Simulation summary

Q: What does r2SCAN give for magnesium interstitial at the Lomer edge dislocation in Si (space group Fd-3m) (Burgers vector 1/2⟨110⟩, line along ⟨110⟩, glide plane (001), core structure: 5/7 ring, one defect per 15.4 Å of line) (remark: this method missed its lab check; the crystal between the cell's cores is strongly sheared)?
A: The binding energy to the dislocation (positive if they attract, Fermi level 0.21 eV above the valence band) is 0.89 eV and the binding energy to the dislocation (positive if they attract, Fermi level 0.54 eV above the valence band) is 1.37 eV.